r²SCAN run on AgAuSn8 (C222), (100)-plane biaxial strain: -2% finished: longest distance from Au to its first shell of neighbours = 2.899 Å, strain normal to the (100) plane = 2.590 %